First-principles data

trigonal molybdenum tungsten nitride MoWN$_2$ (P3m1), substitutional sulfur on the nitrogen site (SN) (site 2 of 4), on 1 of 16 sublattice sites; r²SCAN+D3(BJ)-ATM; density of states within about 0.4 eV of the Fermi energy 0.390 states/eV per atom
trigonal tantalum niobium selenide TaNb$_3$Se$_8$ (P3m1), neutral native selenium interstitial (Se$_{i}$), periodic cell with 36 atoms; optB88-vdW; density of states within about 0.4 eV of the Fermi energy 0.585 states/eV per atom